Simulation summary

rhombohedral Hf2N3Zr2 (space group R3m); PET-MAD-S 1.6 (machine-learned potential); elastic stiffness constant C11: 301.6 GPa; elastic stiffness constant C12: 105.8 GPa; elastic stiffness constant C13: 99.76 GPa; elastic stiffness constant C33: 350.1 GPa; elastic stiffness constant C44: -4.52 GPa
tetragonal GaIn2Sn3 (space group I-4m2); PET-OMAD-S (machine-learned potential) (remark: doubtful: the cell is unstable against strain in DFT); elastic stiffness constant C11: -40.07 GPa; elastic stiffness constant C12: 156.5 GPa; elastic stiffness constant C13: 33.11 GPa; elastic stiffness constant C33: 85.97 GPa; elastic stiffness constant C44: -1.62 GPa
TiMoSeTe3 (space group P3m1); DFT (LDA) (remark: doubtful); elastic stiffness constant C11: 106.9 GPa; elastic stiffness constant C12: 60.63 GPa; elastic stiffness constant C13: 16.81 GPa; elastic stiffness constant C33: 54.57 GPa; elastic stiffness constant C44: -0.40 GPa
trigonal CuInNi (space group P3m1); PET-OMat-S (machine-learned potential); elastic stiffness constant C11: 188.9 GPa; elastic stiffness constant C12: 105.8 GPa; elastic stiffness constant C13: 78.65 GPa; elastic stiffness constant C33: 199.1 GPa; elastic stiffness constant C44: 15.86 GPa
hexagonal CoGe2IrMn2 (space group P-6m2); SevenNet-l3i5 (machine-learned potential); elastic stiffness constant C11: 72.67 GPa; elastic stiffness constant C12: 326.8 GPa; elastic stiffness constant C13: 66.28 GPa; elastic stiffness constant C33: 189.6 GPa; elastic stiffness constant C44: 11.17 GPa
body-centered cubic Ag; DFT-PBE; elastic stiffness constant C11: 84.63 GPa; elastic stiffness constant C12: 93.40 GPa; elastic stiffness constant C44: 54.41 GPa
cubic In5Ta3 (space group Im-3m); PET-OMAD-S (machine-learned potential); elastic stiffness constant C11: 63.10 GPa; elastic stiffness constant C12: 152.3 GPa; elastic stiffness constant C44: 63.75 GPa; highest Gamma-point phonon wavenumber of the calculated cell: 188.9 cm-1
tetragonal AsLiO4Pd2 (space group P4/nmm); SevenNet-0 (machine-learned potential); elastic stiffness constant C11: 58.05 GPa; elastic stiffness constant C12: 60.69 GPa; elastic stiffness constant C13: 31.91 GPa; elastic stiffness constant C33: 50.53 GPa; elastic stiffness constant C44: 13.66 GPa; highest Gamma-point phonon wavenumber of the calculated cell: 523.8 cm-1